Calculated properties

When S (P3$_{2}$21) is calculated with G0W0+BSE, the exciton binding energy (lowest direct state) is 0.772 eV, the lowest dipole-allowed exciton energy is 3.632 eV and the index of refraction at 589 nm (excitons included) is 2.363. Measurements on S (α, orthorhombic, Fddd) find a refractive index of 2.0377 (at 589 nm, orthorhombic).